First-principles data

Mn_W in free-standing monolayer 2H-WSe2 by hybrid DFT (HSE06) (remark: such values missed their lab check) => ε(+/0) − E_v 0.42 eV, donor ionization energy (+/0) 1.65 eV, ε(+1/0) vs. vacuum -5.05 eV, acceptor ionization energy (0/-) 1.37 eV, E_c − ε(0/-) 0.71 eV, ε(0/-1) vs. vacuum -4.11 eV
ordered In0.125Al0.875N (Cm), Zn at an interstitial site (Zn_i), atomically ordered alloy by DD-RSH-CAM (remark: a lower state may be missing; this method missed its lab check) => ε(2+/0) − E_v 4.41 eV, E_c − ε(2+/0) 0.81 eV
wurtzite gallium(III) nitride, Sn-vacancy pair (SnGa–VGa), net spin moment: 1 μB for charge -1, 0 μB for charge -2 by DD-r²SCAN => ε(-/2-) − E_v 2.21 eV, E_c − ε(-/2-) 1.48 eV
cubic yttrium(III) oxide (Ia-3), As at an interstitial site (As_i) by G0W0 from r²SCAN + r²SCAN relaxation energies (remark: a lower state may be missing; the host's gap may be too narrow; not converged with the cell's size; not checked against measurements) => ε(+/-) − E_v 3.85 eV, ε(-/3-) − E_v 4.34 eV
2H-tungsten disulphide (P6_3/mmc), Ni dopant on a W site (NiW) by hybrid DFT (HSE06) (remark: less sure for a partly filled d or f shell; a charge may not be stable; a lower state may be missing; this method missed its lab check) => ε(-/2-) − E_v 1.30 eV, E_c − ε(-/2-) 0.29 eV
magnesia (MgO) (Fm-3m), C dopant on a Mg site (CMg) by DD-RSH-CAM (remark: the host's gap may be too wide) => ε(2+/+) − E_v 4.67 eV, E_c − ε(2+/+) 3.86 eV, ε(+/0) − E_v 5.69 eV, donor ionization energy (+/0) 2.83 eV, ε(0/2-) − E_v 6.00 eV, E_c − ε(0/2-) 2.53 eV
Ag-for-B substitution in a suspended h-BN monolayer by r²SCAN+rVV10 (remark: such values missed their lab check) => acceptor ionization energy (0/-) 2.81 eV, ε(0/-1) vs. vacuum -3.24 eV, ε(-/2-) − E_v 5.33 eV, ε(-1/-2) vs. vacuum -0.71 eV
β-Ga2O3 (C2/m), vacancy of O next to a vacancy of O, on the O site with 3 Ga neighbours at a mean 1.91 Å and the O site with 3 Ga neighbours at a mean 1.87 Å, net spin 1 μB at charge +1 and 0 μB at charge 0, in a metastable form at charge 0 by DFT (r2SCAN) (remark: one charge is never the lowest (negative U); this method missed its lab check) => ε(+/0) − E_v 2.36 eV, donor ionization energy (+/0) 0.66 eV
3C-silicon carbide, Na dopant on a Si site (NaSi) by r²SCAN with HSE06 band edges => acceptor ionization energy (0/-) 1.81 eV, E_c − ε(0/-) 0.42 eV
an adatom of Hf on free-standing monolayer 1T-SnS2 by r²SCAN+rVV10 with spin–orbit coupling (remark: depends on the cell's size; the same atoms are lower as another defect; such values missed their lab check) => ε(+/0) − E_v 1.43 eV, donor ionization energy (+/0) 0.53 eV, ε(+1/0) vs. vacuum -5.68 eV, acceptor ionization energy (0/-) 2.23 eV, E_c − ε(0/-) -0.27 eV, ε(0/-1) vs. vacuum -4.88 eV
an adatom of H on free-standing monolayer MoSi2N4 by dielectric-dependent range-separated hybrid r²SCAN (remark: depends on the cell's size; one charge is never the lowest in HSE06 (negative U); such values missed their lab check) => acceptor ionization energy (0/-) 1.01 eV, E_c − ε(0/-) 1.84 eV, ε(0/-1) vs. vacuum -5.02 eV
rhombohedral yttrium oxyfluoride, Si dopant on an Y site (SiY) by r²SCAN with HSE06 band edges (remark: a charge may not be stable; the host's gap may be too narrow; this method missed its lab check) => ε(+/-) − E_v 5.40 eV, E_c − ε(+/-) 1.24 eV
diamond cubic silicon (Fd-3m), As-As pair (AsSi–AsSi), ground-state configuration in each charge state by DD-r²SCAN (remark: the pair may not be bound) => ε(2+/+) − E_v 0.44 eV, pressure derivative of the (+2/+1) level position above the valence-band maximum 4 meV/GPa, d[E_C − ε(+2/+1)]/dP -21 meV/GPa
2H-molybdenum diselenide, Cl dopant on a Se site (ClSe) by r²SCAN+rVV10 with HSE06 band edges (remark: not converged with the cell's size; this method missed its lab check) => ε(+/0) − E_v 1.05 eV, donor ionization energy (+/0) 0.34 eV
ZnInGaO4 (R3m), Sn on In's site by DD-RSH-CAM + a hydrogenic model with r²SCAN's band mass (remark: the host's gap may be too wide; this method missed its lab check) => ε(+/0) − E_v 4.44 eV, donor ionization energy (+/0) 0.03 eV
Si_Ga in free-standing monolayer GaS by rev-vdW-DF2 (remark: such values missed their lab check) => ε(+/0) − E_v 1.90 eV, donor ionization energy (+/0) 0.53 eV, ε(+1/0) vs. vacuum -4.55 eV, acceptor ionization energy (0/-) 2.14 eV, E_c − ε(0/-) 0.29 eV, ε(0/-1) vs. vacuum -4.31 eV